Tl<sub>2</sub>BeGeTe<sub>4</sub> [No. 121], (001) face, 6.5 Å film; DFT-r2SCAN; theoretical band gap 0.39 eV
BiPTe [No. 62]; DFT-PBEsol; density of states within about 0.4 eV of the Fermi level 0.246 states/eV per atom
Zn<sub>3</sub>Pd [No. 139], (100) face, 9.2 Å film; r²SCAN+SOC (remark: doubtful: it includes the strain energy of another functional's geometry); surface energy 1.43 J/m2
Al<sub>8</sub>Ir<sub>2</sub>Ge [No. 12], (010) face, 21.4 Å film; SevenNet-l3i5 (machine-learned potential); surface energy 1.21 J/m2
VPtSe₃Te, two-dimensional (2D) nanosheet; SCAN+rVV10 (remark: doubtful: the average over energy may be far from the value at the Fermi level itself, and can even change the other way); density of states within about 0.4 eV of the Fermi level 0.153 states/eV per atom; spin polarisation near the Fermi level 37.27 %
Zn<sub>4</sub>Cu<sub>5</sub>Ag [No. 123], (110) face, 8.3 Å film; DFT-PBEsol; theoretical band gap 0.00 eV
tetragonal rutile SnO<sub>2</sub>, As<sub>O</sub>, 1 in 16; DFT-r2SCAN; net spin moment of the cell 1 μB; largest spin moment on one atom 0.446 μB
CeMnFeGe2 [I-4m2]; DFT (LDA); density of states within about 0.4 eV of the Fermi level 2.135 states/eV per atom; spin polarisation near the Fermi level -29.43 %; largest spin moment on one atom 2.006 μB
SnTaNbO6 [Cm], (010) surface, 5.8 Å film; mBEEF; electron affinity 4.13 eV
MoCs<sub>2</sub>OCl<sub>5</sub> [No. 107], N<sub>O</sub>, 1 in 4; DFT-PBEsol; theoretical gap between filled and empty levels 0.000 eV
C54 TiSi<sub>2</sub> [No. 70], Mg<sub>Ti</sub>, 25% Mg; DFT-PBEsol (remark: doubtful: the average over energy may be far from the value at the Fermi level itself, and can even change the other way); density of states within about 0.4 eV of the Fermi level 0.366 states/eV per atom
SiC<sub>2</sub>N<sub>4</sub> [No. 224], Mo<sub>Si</sub>, 1 in 8; vdW-DF2; net spin moment of the cell 1.999 μB; largest spin moment on one atom 1.212 μB
TiFe2Al5 [I4/mmm], (100) surface, 3.9 Å film; DFT-r2SCAN (remark: doubtful); density of states within about 0.2 eV of the Fermi level 0.448 states/eV per atom
CoSi63 [R3]; DFT-HSE06 (remark: doubtful); theoretical widest gap near the Fermi level 0.275 eV; theoretical gap between filled and empty levels 0.000 eV
AlZn<sub>2</sub>Au<sub>4</sub>Sc [No. 166], Al<sub>Sc</sub>[0], 32-atom cell; AM05; density of states within about 0.4 eV of the Fermi level 0.340 states/eV per atom
Pt<sub>2</sub>SSe<sub>3</sub>, sheet; MVS (remark: doubtful); ionization energy 6.65 eV
InTi<sub>2</sub>N [No. 166], Al<sub>In</sub>, 1 in 7; DFT-HSE06; density of states within about 0.4 eV of the Fermi level 0.361 states/eV per atom
GaNiPdSc [No. 216], (110) face, 10.9 Å film; DFT-PBEsol; surface energy 1.43 J/m2
Zn<sub>2</sub>CdS<sub>3</sub> [No. 186], Al<sub>Zn</sub> (site 2 of 2), 1 in 16; DFT-r2SCAN (remark: doubtful: the moment doesn't fit the electron count, so bands are partly filled on this k-mesh); net spin moment of the cell 0.551 μB; largest spin moment on one atom 0.023 μB
GaCuZr [No. 187], Ga<sub>Zr</sub>[0] (site 2 of 2), 36-atom cell, from the pure elements; DFT-r2SCAN; defect formation energy 2.25 eV
CdFr<sub>2</sub>Te<sub>2</sub> [No. 72], In<sub>Cd</sub>, 1 in 6; GAM (remark: doubtful: the moment doesn't fit the electron count, so bands are partly filled on this k-mesh); net spin moment of the cell 0.889 μB; largest spin moment on one atom 0.179 μB
AlTlAg<sub>2</sub>S<sub>4</sub> [No. 82], Zn<sub>Ag</sub> (site 1 of 2), 1 in 8; DFT-r2SCAN; substitution energy -0.71 eV
In<sub>3</sub>Tl<sub>3</sub>Au<sub>6</sub>Ba<sub>2</sub> [No. 6]; TM (remark: doubtful: it includes the strain energy of another functional's geometry); energy of mixing from BaAu3In3 and BaAu3Tl3 in the Pmmn structure 3.856 meV/atom
Al<sub>2</sub>Ni<sub>2</sub>CoTi [No. 65], (010) face, 6.2 Å film; PET-OMat-S (machine-learned potential); surface energy 1.40 J/m2